Formula	Case	Theory	Remark	Centroid of the O K-edge absorption (over 528 to 548 eV, with 1 eV broadening, calibrated to ZnO's measured peak, mean over the 5 sites where it's bonded to 1 In and 2 Ga) [eV]	Centroid of the O K-edge absorption (over 528 to 548 eV, with 1 eV broadening, calibrated to ZnO's measured peak, mean over the 6 sites where it's bonded to 1 In, 1 Ga and 1 Zn) [eV]	Shift of the onset of the O K-edge absorption (relative to the same atom without the defect, mean over 31 sites) [eV]	Shift of the onset of the O K-edge absorption (relative to the same atom without the defect, lowest of 31 sites) [eV]	Shift of the onset of the O K-edge absorption (relative to the same atom without the defect, highest of 31 sites) [eV]	Scatter (1σ) of the shift of the onset of the O K-edge absorption (over 31 sites) [eV]
amorphous InGaZnO₄ generated with a cooling rate of 3 K/ps	O atom (of those within 4 Å) whose 1s level changes most at an O vacancy (charge 0)	r2SCAN with a full core hole	such values missed their lab check; a learned potential made the glass; some sites may ionize in a larger cell; some sites include a lasting rearrangement of the glass	538.82	538.62	-0.36	-1.20	0.23	0.30